| Crystal | Symmetry | Case | Functional | Strain energy [meV/atom] | Average in-plane stress (tensile positive) [GPa] |
|---|---|---|---|---|---|
| Cu$_2$Ni$_2$Co | R3m | (0001) in-plane biaxial strain of -1% | MACE-MPA-0 (machine-learned potential) | 2.728 | -3.981 |